First-principles data

formula & system & functional & remark & result \\
\hline
amorphous Al2O3 with 7.2 OH per nm² & reaction O-H* + MoO2Cl2 → O-MoO2Cl* + HCl at a full inhibitor layer of octylphosphonic acid (bound by OctPO3H2 → OctPO3H2*; 4.5 per nm²), 1.11 nm² cell, gas at 10 Pa & transition-state theory on r2SCAN+rVV10 & not checked against measurements; an unconfirmed saddle; one patch of a glass that a learned potential made; the reference layer relaxed to a lower form; the slab has a lower form; with estimated vibrations & log10 of the attempt frequency for reaction from the adsorbed state in s⁻¹ at 400 °C 12.4; log10 k_fwd (k_fwd in s⁻¹, adsorbed reactant) at 400 °C -4.3 \\
distorted cubic TaN(100), bare & reaction [C5H4N]* + HfCl4 → Cl* + [C5H4N]HfCl3* at a full inhibitor layer of pyridine (bound by pyridine → C5H4N* + ½ H2; 5.2 per nm²), 1.54 nm² cell, gas at 10 Pa & transition-state theory on r2SCAN+rVV10 & not checked against measurements; from a constrained structure, not a true saddle; its electronic state is in doubt; the ideal slab's distortion is peculiar to this cell; the reference layer relaxed to a lower form; with estimated vibrations & log10 of the attempt frequency for reaction from the adsorbed state in s⁻¹ at 250 °C 11.6; log10 k_fwd (k_fwd in s⁻¹, adsorbed reactant) at 250 °C -26.4 \\
clean W(110) & reaction Hf(NMe2)4 → C8H23HfN4* + H* (by C-H scission; Hf(NMe2)4 = tetrakis(dimethylamido)hafnium) at a full inhibitor layer of butyltrihydroxysilane (bound by Si(nBu)(OH)3 → SiC4H11O3* + ½ H2; 5.4 per nm²), less one molecule per cell,, 1.48 nm² cell, gas at 10 Pa & transition-state theory on r2SCAN+rVV10 & not checked against measurements; from a constrained structure, not a true saddle; the reference layer relaxed to a lower form; with estimated vibrations & log10 of the attempt frequency for reaction from the adsorbed state in s⁻¹ at 250 °C 8.5; log10 k_fwd (k_fwd in s⁻¹, adsorbed reactant) at 250 °C -36.5 \\
bare Mo(110) & reaction MoO2Cl2 → MoOCl2* + O* at a full inhibitor layer of pyridine (bound by pyridine → C5H4N* + ½ H2; 4.6 per nm²), 1.54 nm² cell, gas at 10 Pa & transition-state theory on r2SCAN+rVV10 & not checked against measurements; from a constrained structure, not a true saddle; other bonds change too; the adsorbed precursor is ionized, so this holds only at about one per cell; the inhibitors move aside, over an unknown barrier; the rate leaves out the wait in a deeper state, so may be far too fast; the top may be a constrained point on the way into the layer; the top may be too high; with estimated vibrations & log10 of the attempt frequency for reaction from the adsorbed state in s⁻¹ at 400 °C 11.8 \\
clean Cu(110) & reaction Hf(NMe2)4 → Hf(NMe2)3* + NMe2* (Hf(NMe2)4 = tetrakis(dimethylamido)hafnium) at a full inhibitor layer of aniline (bound by aniline → C6H6N* + ½ H2; 3.7 per nm²), less one molecule per cell,, 1.08 nm² cell, gas at 10 Pa & transition-state theory on r2SCAN+rVV10 & not checked against measurements; with estimated vibrations & log10 of the attempt frequency for reaction from the adsorbed state in s⁻¹ at 250 °C 13.1; log10 k_fwd (k_fwd in s⁻¹, adsorbed reactant) at 250 °C 2.7 \\
amorphous SiO2 with 4.1 OH/nm² & reaction Mo(MeCp)(CO)2(NO) → Mo(MeCp)(CO)(NO)* + CO (Mo(MeCp)(CO)2(NO) = dicarbonyl(methylcyclopentadienyl)(nitrosyl)molybdenum) at a full inhibitor layer of (dimethylamino)trimethylsilane (bound by SiMe3(NMe2) + H* → SiC3H9* + C2H7N; 2.8 per nm²), less one molecule per cell,, 1.45 nm² cell, gas at 10 Pa & transition-state theory on r2SCAN+rVV10 & not checked against measurements; an unconfirmed saddle; one patch of a glass that a learned potential made; the slab has a lower form; with estimated vibrations & log10 of the attempt frequency for reaction from the adsorbed state in s⁻¹ at 250 °C 12.0; log10 k_fwd (k_fwd in s⁻¹, adsorbed reactant) at 250 °C -4.6 \\
amorphous HfO2 with 6.7 OH/nm² & reaction HfCl4 → HfCl3* + Cl* at a full inhibitor layer of FC6H4NH2 (bound by FC6H4NH2 + OH* → C6H5NF* + H2O; 3.3 per nm²), 1.19 nm² cell, gas at 10 Pa & transition-state theory on r2SCAN+rVV10 & not checked against measurements; from a constrained structure, not a true saddle; one patch of a glass that a learned potential made; the top may be a constrained point on the way into the layer; the top of the way in, as none of the reaction's own was located; with estimated vibrations & log10 of the attempt frequency for reaction from the adsorbed state in s⁻¹ at 250 °C 13.5; log10 k_fwd (k_fwd in s⁻¹, adsorbed reactant) at 250 °C 4.4 \\
pristine TiN(100) & reaction Ru(cymene)(chd) → Ru(chd)* + cymene* (Ru(cymene)(chd) = (1,3-cyclohexadiene)(p-cymene)ruthenium) at a full inhibitor layer of bis(dimethylamino)dimethylsilane (bound by SiMe2(NMe2)2 → SiC4H12N* + C2H6N*; 1.1 per nm²), less one molecule per cell,, 1.78 nm² cell, gas at 10 Pa & transition-state theory on r2SCAN+rVV10 & not checked against measurements; from a constrained structure, not a true saddle; with estimated vibrations & log10 of the attempt frequency for reaction from the adsorbed state in s⁻¹ at 250 °C 12.6; log10 k_fwd (k_fwd in s⁻¹, adsorbed reactant) at 250 °C -9.3 \\
OH-terminated a-MoO3 (4.1 OH/nm²) as a model for molybdenum native oxide & reaction O-[C6H11]* + Ru(EtCp)2 → O-Ru(EtCp)* + [C6H11]EtCp (Ru(EtCp)2 = bis(ethylcyclopentadienyl)ruthenium) at a full inhibitor layer of 3-hexyne (bound by hexyne + H* → C6H11*; 2.7 per nm²), less one molecule per cell,, 1.46 nm² cell, gas at 10 Pa & transition-state theory on r2SCAN+rVV10 & not checked against measurements; one patch of a glass that a learned potential made; with estimated vibrations & log10 of the attempt frequency for reaction from the adsorbed state in s⁻¹ at 250 °C 13.2; log10 k_fwd (k_fwd in s⁻¹, adsorbed reactant) at 250 °C -20.7 \\
NiSi(010) (bare, space group Pnma, shortest axis b) & reaction [C4H9S]* + Ru(tmm)(CO)3 → [C4H9S]Ru(tmm)(CO)2* + CO (Ru(tmm)(CO)3 = tricarbonyl(trimethylenemethane)ruthenium) at a full inhibitor layer of butanethiol (bound by BuSH → C4H9S* + H*; 4.4 per nm²), less one molecule per cell,, 1.13 nm² cell, gas at 10 Pa & transition-state theory on r2SCAN+rVV10 & not checked against measurements; a spectator ligand has slipped on or left its metal; from a constrained structure, not a true saddle; the products lie above the transition state; the reference layer relaxed to a lower form; the slab has a lower form; with estimated vibrations & log10 of the attempt frequency for reaction from the adsorbed state in s⁻¹ at 250 °C 10.9; log10 k_fwd (k_fwd in s⁻¹, adsorbed reactant) at 250 °C -12.4 \\
clean Ru(0001) & reaction MoCl5 → MoCl4* + Cl* at a full inhibitor layer of butanethiol (bound by BuSH → C4H9S* + ½ H2; 5.7 per nm²), 1.57 nm² cell, gas at 10 Pa & transition-state theory on r2SCAN+rVV10 & not checked against measurements; each molecule is taken to wait as the bound ion; from a constrained structure, not a true saddle; the adsorbed precursor is ionized, so this holds only at about one per cell; the inhibitors move aside, over an unknown barrier; the top may be a constrained point on the way into the layer; with estimated vibrations & log10 of the attempt frequency for reaction from the adsorbed state in s⁻¹ at 400 °C 11.8 \\
H/Si(100)-(2×1) at one H per dimer atom & reaction Si-H* + Ru(dmpd)2 → Si-Ru(dmpd)* + Hdmpd (with further changes of bonds; Ru(dmpd)2 = bis(2,4-dimethylpentadienyl)ruthenium), 1.18 nm² cell, gas at 10 Pa & transition-state theory on r2SCAN+rVV10 & this method missed its lab check on sticking probabilities; a lower path may exist; crowded by its periodic images; the saddle may be that of another motion & log10 of the attempt frequency for reaction from the adsorbed state in s⁻¹ at 250 °C 13.2; log10 k_fwd (k_fwd in s⁻¹, adsorbed reactant) at 250 °C 1.0; log10 of the reverse rate constant in s⁻¹ at 250 °C 2.1; log10 of the reactive uptake coefficient at 250 °C -11.9 \\
Cu2O(100) with 5.6 bridging OH/nm² (model of native copper oxide) & reaction O-[C6H11]* + Ru(EtCp)2 → O-Ru(EtCp)* + [C6H11]EtCp (Ru(EtCp)2 = bis(ethylcyclopentadienyl)ruthenium) at a full inhibitor layer of 3-hexyne (bound by hexyne + H* → C6H11*; 2.8 per nm²), 1.43 nm² cell, gas at 10 Pa & transition-state theory on r2SCAN+rVV10 & not checked against measurements; from a constrained structure, not a true saddle; with estimated vibrations & log10 of the attempt frequency for reaction from the adsorbed state in s⁻¹ at 250 °C 14.0; log10 k_fwd (k_fwd in s⁻¹, adsorbed reactant) at 250 °C -33.9 \\
clean Rh(111) & reaction MoCl5 → MoCl4* + Cl* at a full inhibitor layer of aniline (bound by aniline → C6H6N* + ½ H2; 3.0 per nm²), less one molecule per cell,, 0.99 nm² cell, gas at 10 Pa & transition-state theory on r2SCAN+rVV10 & not checked against measurements; other bonds change too; r2SCAN+rVV10's magnetism here may be an artefact; the inhibitors move aside, over an unknown barrier; with estimated vibrations & log10 of the attempt frequency for reaction from the adsorbed state in s⁻¹ at 400 °C 13.2; log10 k_fwd (k_fwd in s⁻¹, adsorbed reactant) at 400 °C 12.8 \\
(0001)-oriented 4H-SiC whose topmost Si atoms each carry one chemisorbed H & reaction Si-H* + MoCl5 → Si-MoCl4* + HCl, 0.98 nm² cell, gas at 10 Pa & transition-state theory on r2SCAN+rVV10 & this method missed its lab check on sticking probabilities; from a constrained structure, not a true saddle; on the hexagonally stacked one of this polytype's two terraces; with estimated vibrations & log10 of the attempt frequency for reaction from the adsorbed state in s⁻¹ at 250 °C 11.8; log10 k_fwd (k_fwd in s⁻¹, adsorbed reactant) at 250 °C -6.1 \\
bare Ir(111) & reaction Ru(EtCp)2 → Ru(EtCp)* + EtCp* (Ru(EtCp)2 = bis(ethylcyclopentadienyl)ruthenium) at a full inhibitor layer of (dimethylamino)trimethylsilane (bound by SiMe3(NMe2) → SiC5H14N* + ½ H2; 1.9 per nm²), 1.59 nm² cell, gas at 10 Pa & transition-state theory on r2SCAN+rVV10 & not checked against measurements; a higher saddle may lie on the way; from a constrained structure, not a true saddle; the inhibitors move aside, over an unknown barrier; the top may be a constrained point on the way into the layer; with estimated vibrations & log10 of the attempt frequency for reaction from the adsorbed state in s⁻¹ at 250 °C 12.7; log10 k_fwd (k_fwd in s⁻¹, adsorbed reactant) at 250 °C -11.0 \\